Compound; Symmetry; Method; Atomic volume [Å^3/atom]
GeHgS; No. 156; optB86b-vdW; 25.5
IrAg5; Cmmm; DFT (PBEsol); 16.1